First-principles data

- sixfold-coordinated site on the α-AlF3 (01-12) surface, ligand transfer F* + AlCl(CH3)2 → Cl* + AlF(CH3)2, which hands Cl to a top Al atom (originally bonded to 6 F), simulation cell with a 1.92 nm² cross-section parallel to the surface: rev-vdW-DF2//r²SCAN+rVV10 (remark: r2SCAN+rVV10 missed its lab check on barriers; a higher saddle may lie on the way; a lower path may exist) activation barrier (from the adsorbed state) 1.17 eV, transition-state energy (relative to the separated reactants) -0.75 eV, reverse barrier (from the adsorbed products) 1.62 eV, overall barrier (largest rise from any state to a later one, desorption included) 2.47 eV
- amorphous SiO2 with 4.1 OH groups per square nanometer, reaction O-H* + O-HfCl3* → (O)2HfCl2* + HCl (later ligand exchange; following O-H* + HfCl4 → O-HfCl3* + HCl; the grafted Hf is bonded to one O and one OH of the surface), cell cross-section 1.45 nm² parallel to the surface: HSE06-D3(BJ)//r²SCAN+rVV10 (remark: r2SCAN+rVV10 missed its lab check on barriers; a higher saddle may lie on the way; one patch of a glass that a learned potential made) activation barrier 0.53 eV, reverse barrier (from the adsorbed products) 0.09 eV, overall barrier (largest rise from any state to a later one, desorption included) 0.78 eV
- 4H-SiC(0001) with one OH bonded to every surface silicon atom, etch step (*C)3Si(OH) + HCl(g) → (*C)3SiCl + H2O(g) (HCl replacing OH), computational cell spanning 0.98 nm² in the surface plane: rev-vdW-DF2//r²SCAN+rVV10 (remark: r2SCAN+rVV10 missed its lab check on barriers; on the hexagonally stacked one of this polytype's two terraces; the saddle may be that of another motion) activation barrier (from the adsorbed state) 2.49 eV, transition-state energy (relative to the separated reactants) 2.19 eV, reverse barrier (from the adsorbed products) 2.27 eV
- silicon (100)-(2×1) with a single hydrogen on each dimer atom, etch step (*Si)Si(OH)3 + HF(g) → *SiH + SiF(OH)3(g) (HF breaking the last Si-Si back bond; once the site has reacted with 2 H2O), simulation cell with a 1.18 nm² cross-section parallel to the surface: r²SCAN+rVV10 (remark: this method missed its lab check on barriers) activation barrier (from the adsorbed state) 1.44 eV, transition-state energy (relative to the separated reactants) 0.94 eV, reverse barrier (from the adsorbed products) 2.92 eV
- Cu2O(100) with 5.6×10¹⁴ cm⁻² bridging OH (copper native oxide model), reaction Hf(OiPr)4 → Hf(OiPr)3* + OiPr* (with further changes of bonds; Hf(OiPr)4 = tetraisopropoxohafnium), cell footprint 1.43 nm²: HSE06-D3(BJ)//r²SCAN+rVV10 (remark: r2SCAN+rVV10 missed its lab check on barriers; a lower path may exist; crowded by its periodic images; includes a rearrangement of the surface) activation barrier (from the adsorbed state) 0.77 eV
- clean Mo(110) surface, reaction Mo(PhEt)2 → Mo(PhEt)* + PhEt* (Mo(PhEt)2 = bis(ethylbenzene)molybdenum), cell footprint 1.12 nm²: RPBE//r²SCAN+rVV10 (remark: r2SCAN+rVV10 missed its lab check on barriers; a higher saddle may lie on the way; crowded by its periodic images; the adsorbed molecule has a nearly broken bond; the saddle may be that of another motion) activation barrier (from the adsorbed state) 0.13 eV
- clean TiN (100) facet, reaction C2H3O2* → C2H3O* + O* at a full inhibitor layer of acetic acid (bound by AcOH → C2H3O2* + ½ H2; 5.6 per nm²), cell footprint 1.78 nm²: rev-vdW-DF2//r²SCAN+rVV10 (remark: r2SCAN+rVV10 missed its lab check on layers' densities and losses) activation barrier 2.33 eV
- amorphous Si3N4 surface with 4.3 NH2 nm⁻² and 4.3 NH nm⁻², reaction CH3O3S* + H2 → MeSO3H + H* at a full inhibitor layer of methanesulfonic acid (bound by MeSO3H + NH2* → CH3SO3* + NH3; 3.4 per nm²), cell footprint 1.16 nm²: ωB97M-V//r²SCAN+rVV10 (remark: r2SCAN+rVV10 missed its lab check on layers' densities and losses; its edge-sharing tetrahedra may be unusually reactive; one patch of a glass that a learned potential made; the slab has a lower form) activation barrier (from the adsorbed state) 2.30 eV, transition-state energy (relative to the separated reactants) 2.23 eV, reaction energy (from the separated reactants to the adsorbed products) 0.97 eV, reaction energy (from the separated reactants to the separated products) 1.69 eV, desorption energy of the gaseous product 0.71 eV
- InN(0001) surface with spectator H adatoms away from the reaction site, reaction NH3(g) + CH3* → NH2* + CH4(g) (exchange with a surface group; the molecule's H atom bonds to the surface group's C atom, and the rest of the molecule stays on the surface) at a surface In atom, H adatoms at 0.75 per surface atom, one of them on an adjacent In, 1.30 nm² cell: RPBE//r²SCAN+rVV10 (remark: not checked against measurements) activation barrier (from the adsorbed state) 1.43 eV, transition-state energy (relative to the separated reactants) 0.51 eV, reverse barrier (from the adsorbed products) 1.04 eV
- amorphous HfO2 with 6.7 OH per nm², reaction C4H4N* + H* → pyrrole at a full inhibitor layer of pyrrole (bound by pyrrole + OH* → C4H4N* + H2O; 3.3 per nm²), 1.19 nm² cell: HSE06-D3(BJ)//r²SCAN+rVV10 (remark: r2SCAN+rVV10 missed its lab check on layers' densities and losses; one patch of a glass that a learned potential made) activation barrier 0.59 eV, reaction energy (to the adsorbed products) 0.31 eV, reaction energy (to the separated products) 1.07 eV, desorption energy of the gaseous product 0.77 eV
- dimerized Si0.5Ge0.5(100)-(2×1) with all dimer atoms singly capped by chlorine, etch step (*Ge)(*Si)(*SiCl)GeCl + HCl(g) → (*Ge)(*Si)GeCl2 + *SiHCl (HCl breaking the Ge-Si dimer bond), at the Ge that starts bonded to Cl at 2.16, Si at 2.41, Si at 2.47 and Ge at 2.44 Å, whose 2.47 Å bond breaks, 1.22 nm² cell: RPBE//r²SCAN+rVV10 (remark: r2SCAN+rVV10 missed its lab check on barriers; a lower path may exist; one random arrangement of the alloy) activation barrier (from the adsorbed state) 2.29 eV, transition-state energy (relative to the separated reactants) 2.33 eV, reverse barrier 1.31 eV, overall barrier (largest rise from any state to a later one) 2.33 eV
- amorphous WO3 with 4.1 OH per nm² (a model of tungsten's native oxide), reaction Ru(C6H6)(chd) → Ru(C6H6)* + chd (Ru(C6H6)(chd) = (benzene)(1,3-cyclohexadiene)ruthenium), 1.46 nm² cell: r²SCAN+rVV10 (remark: this method missed its lab check on barriers; a lower path may exist; from a constrained structure, not a true saddle; its electronic state is in doubt; may be too low, as electrons probably enter the slab's coarsely sampled conduction band; one patch of a glass that a learned potential made) activation barrier (from the adsorbed state) 1.67 eV, transition-state energy (relative to the separated reactants) 0.68 eV
- otherwise H-covered Ge(001) with a (2×1) reconstruction, reaction AsH2C(CH3)3(g) → AsHC(CH3)3* + H* (dissociative adsorption) at the two atoms of one dimer (bare Ge and bare Ge), cell cross-section 2.56 nm² parallel to the surface: RPBE//r²SCAN+rVV10 (remark: r2SCAN+rVV10 missed its lab check on barriers) activation barrier (from the adsorbed state) 0.53 eV, transition-state energy (relative to the separated reactants) 0.33 eV, reverse barrier 1.17 eV
- otherwise uncovered (11-20) surface of AlN, reaction NH3(g) + H* → NH2* + H2(g) (exchange with a surface group; the molecule's H atom bonds to the surface group's H atom, and the rest of the molecule stays on the surface) at a surface Al atom, cell cross-section 1.07 nm² parallel to the surface: r²SCAN+rVV10 (remark: not checked against measurements; a higher saddle may lie on the way; the barrier may be largely the molecule's release from another site) activation barrier (from the adsorbed state) 1.70 eV, transition-state energy (relative to the separated reactants) -0.46 eV, reverse barrier (from the adsorbed products) 0.58 eV
- bare anatase TiO2(101), ligand transfer O* + NbF5 → O-NbF4* + F*, which hands F to a top Ti atom (originally bonded to 5 O), 1.55 nm² cell: r²SCAN+rVV10 (remark: not checked against measurements; a higher saddle may lie on the way) activation barrier (from the adsorbed state) 0.43 eV, transition-state energy (relative to the separated reactants) -1.69 eV, reverse barrier 0.19 eV
- HfSiO4 in the amorphous state, reaction Si-O + H2O → Si-OH + H-O of one molecule with one Si-O bond, at one 1.59 Å bond of the attacked SiO4 unit, selected for low transition-state energy, the leaving O bridging 1 Si and 1 Hf at an angle of 117°: PBE0-D3(BJ) on r²SCAN+rVV10 geometries (remark: barely checked against measurements; a learned potential made the glass; other bonds change too; probably about 0.2 eV too low, to judge by coupled cluster on molecules; the search is unsure in glasses with a metal; includes the molecule's move from another atom, where it may react more easily; the attacked bond doesn't fully break) activation barrier (from the molecule's lowest state beside the bond) 1.34 eV